Simulation summary

## Ca3InN (space group Pm-3m)
DFT-LDA results
E_form: -0.84 eV/atom

## MgZnCd2S2Se2 (space group Pm)
GGA-PBEsol results
polycrystalline longitudinal sound velocity: 4.250 km s⁻¹
transverse elastic wave velocity in the polycrystal: 2.033 km s⁻¹
Debye temperature ΘD from the average sound velocity: 234.9 K